Calculated properties

| crystal | symmetry | case | theory | result |
|---|---|---|---|---|
| rhombohedral CsInS2 | R-3m, #166 | - | TASK | calculated direct band gap 3.396 eV |
| tetragonal TiNbZn2 | P4/mmm, #123 | uniaxially strained by +2% along [100], zero transverse strain | PBEsol | frequency of the lowest Γ-point optical mode (negative values denote imaginary frequencies) 143.3 1/cm |
| CdSiN2 | R-3m | on the lattice of CdCN2 | r²SCAN+rVV10 | N(E) within ~0.2 eV of EF 0.146 states/eV per atom |
| trigonal Ga2Al2N3P | P3m1, #156 | at 5 GPa | PBEsol | V/N 12.4 Å3/atom |
| monoclinic Hf2ZrSe6 | Cm, #8 | - | PBEsol | V/N 24.5 Å3/atom |
| BaPbSO6 | P312 | on the lattice of RaPbSO6 | HISS+SOC | calculated direct band gap 4.143 eV |
| W2Ti2S7Se | P3m1 | -1.5% biaxial strain in the (0001) plane | r²SCAN+SOC | N(E) within ~0.4 eV of EF 0.240 states/eV per atom |
| rhombohedral ordered AlP0.75Sb0.25 | R3m, #160 | +2.4% axial strain in the [0001] direction | r2SCAN | calculated band gap 0.20 eV |